Calculated properties

- baddeleyite-type hafnium dioxide, W_Hf-Zr_Hf pair, charge +1, spin 1/2, about C1 symmetry: DD-PBE0 on HSE06 geometries net spin on all the Hf atoms 0.03 electrons, net spin on all the O atoms 0.21 electrons, net spin on all the W atoms 0.76 electrons, net spin on all the Zr atoms 0.00 electrons
- ordered Hf0.5Zr0.5O2 (Pc, No. 7), Y_Hf-Y_Zr pair, polar orthorhombic phase, Hf and Zr in alternate (001) planes, charge -1, spin 1/2, about C1 symmetry: hybrid DFT (HSE06) (remark: this charge is never the stable one) net spin on all the Hf atoms -0.03 electrons, net spin on all the O atoms 1.04 electrons, net spin on all the Y atoms 0.00 electrons, net spin on all the Zr atoms -0.01 electrons